Computed values

Se6TaTiZr (P3m1) | r2SCAN+rVV10 | volume: 23.2 Å³/atom
Ag2GaInS4 (I-4) | HSE | volume: 23.3 Å³/atom